First-principles data

Calculations on BiAlO3 (Cm) with r²SCAN+rVV10 yield a calculated band gap of 2.53 eV.